[harmonic transition-state theory on RPBE//rev-vdW-DF2] the reaction Ru(PhEt)(chd)* + O* → Ru(cyclo[C(CHCH3)CHCHCHCHCH])(chd)* + OH* on Ru(0001) precovered with 5.0 O per nm², 1.59 nm² cell, PhEt: ethylbenzene, chd: 1,3-cyclohexadiene (remark: may be too fast, as any rise to the separated fragments isn't counted): log10 of the forward rate constant in s⁻¹ (200 °C, per site at unit coverages) = -0.4, log10 of the forward rate constant in s⁻¹ (300 °C, per site at unit coverages) = 2.1, log10 of the forward rate constant in s⁻¹ (400 °C, per site at unit coverages) = 3.9
[HSE06 (partly with r²SCAN force constants) + T-matrix and Boltzmann transport] ZnInGaO4 (R3m), Li on Zn's site, ordered model, charge -1, no free-carrier scattering, 1e20 defects/cm³ (remark: the same calculation in r2SCAN missed its lab check on dopants that give free carriers; the defect's scattering is probably a little low; the real, disordered material conducts heat much less well): mean phonon-defect scattering rate (0.5 THz) = 0.0055 ns⁻¹, mean phonon-defect scattering rate (1 THz) = 0.093 ns⁻¹, mean phonon-defect scattering rate (1.5 THz) = 0.48 ns⁻¹, mean phonon-defect scattering rate (2 THz) = 1.7 ns⁻¹, mean phonon-defect scattering rate (3 THz) = 24 ns⁻¹, mean phonon-defect scattering rate (4 THz) = 39 ns⁻¹
[r²SCAN+rVV10] hydroxylated (101) face of α-cristobalite SiO2 with 4.9 OH nm⁻² present as single silanols, band of the O-H stretch of OH bonded to Si (the higher in wavenumber of 2 such; one mode per cell) at the reacting site after the step O-Hf(C5H5)(NMe2)2* → O-HfH(C5H5)(NMe2)* + MeN=CH2 (earlier: HfCp(NMe2)3 binds at O-H and loses NMe2 as HNMe2), cell area 1.6 nm² (remark: not checked against measurements; the product may have lower forms): infrared intensity (per cell, field normal to the surface) = 230 km/mol
[transition-state theory on optB88-vdW//r²SCAN+rVV10] OH-terminated amorphous HfO2 (6.7 OH nm⁻²), reaction C3H7Cl2OSi* + H2O → C3H8Cl2OSi + OH* at a full inhibitor layer of trichloro(propyl)silane (bound by Si(nPr)Cl3 + H* → SiC3H7Cl2* + HCl; 2.5 per nm²), 1.19 nm² supercell, gas pressure 10 Pa (remark: r2SCAN+rVV10 missed its lab check on layers' densities and losses; one patch of a glass that a learned potential made; the loss may only thin the layer): log10 of the net rate per site in s⁻¹, ignoring competing reactions (150 °C) = -5.2, log10 of the net rate per site in s⁻¹, ignoring competing reactions (250 °C) = -2.9, log10 of the net rate per site in s⁻¹, ignoring competing reactions (350 °C) = -1.9, log10 of the net rate per site in s⁻¹, ignoring competing reactions (450 °C) = -1.5